## HfSn₄Te₁₆Zr₃, two-dimensional crystal
r2SCAN results
remark: doubtful: it includes the strain energy of another functional's geometry
ΔE_mix vs. isostructural 2D ZrSnTe₄ and 2D HfSnTe₄: -0.023 meV per atom